With HSE06 on r2SCAN geometries, we obtain for a Ga atom (bonded to 5 O; 2.95 Å from the defect) at interstitial H (charge -1; as a hydroxyl; nearest metals Ga at 2.5 Å, In at 2.7 Å, Ga at 2.7 Å, Ga at 2.9 Å and Ga at 2.9 Å) in amorphous In-Ga oxide (In:Ga = 1:5) (remark: such values missed their lab check; a learned potential made the glass; metals trap two of the electrons, and in HSE06 such forms are almost never as stable as charge +1) a ⁷¹Ga quadrupolar coupling constant C_Q of -10.0 MHz.

Calculations on the Zr<sub>La</sub>–v<sub>O</sub> complex in hexagonal La<sub>2</sub>O<sub>3</sub> (charge -2, spin 3/2, on the O site with 4 La at a mean 2.39 Å, about C3v symmetry, nucleus: La with 7 O at 2.39 to 2.79 Å, 3.87 Å from the atom with the most spin, mean of 3 alike) with HSE06 (remark: hardly checked against measurements for such a metal; the orbital term is left out, and may be large; the isotropic part lacks core polarization) yield an isotropic part of the ¹³⁹La hyperfine tensor of 1.32 MHz and a ¹³⁹La dipolar hyperfine term A<sub>dip</sub> (A∥ = A<sub>iso</sub> + 2A_dip) of 0.65 MHz.